DFT results

At the r²SCAN+rVV10//rev-vdW-DF2 level, solid Zn(C13H22N)(Et) (C13H22N has SMILES Cc1c(C)c(CCN(C)C)[c-](C)c1C) (molecular crystal, space group P21/c, 8 formula units per primitive cell) (remark: the same calculation in rev-vdW-DF2 missed its lab check on differences between like compounds; the molecule's bonding changes as it leaves the crystal) shows a static sublimation energy (no vibrations) of 122.2 kJ/mol and a sublimation enthalpy at 298 K (estimated as the static energy minus 2RT) of 117.2 kJ/mol.
According to r2SCAN, an In atom (bonded to 6 O; 3.96 Å from the defect) at an O vacancy (charge +2; the missing O was bonded to 4 In; nearest metals In at 2.4 Å, In at 2.5 Å, In at 2.5 Å, In at 2.7 Å and Zn at 3.5 Å) in amorphous In-Zn oxide (In:Zn = 2:1) (remark: not checked against measurements; a learned potential made the glass; without the cell's charged background, about 0.2 eV higher per unit of positive charge; with the core hole its sign may differ) has an initial-state In 1s binding-energy shift (relative to its element's mean in the defect-free film) of -0.57 eV and an initial-state In 1s binding-energy shift (relative to the same atom without the defect) of -0.26 eV.